Compound  Symmetry  Theory  net spin moment [μB per atom]
KTaO3  C2/m  DFT (r2SCAN)  0.00
Sr$_{2}$BaS$_{4}$  Immm  DFT (r2SCAN)  0.00
ZnRaTe$_{2}$  Cmc2$_{1}$  DFT (r2SCAN)  0.00
Ta$_{6}$Mg$_{3}$O$_{11}$  P-3m1  DFT (r2SCAN)  0.00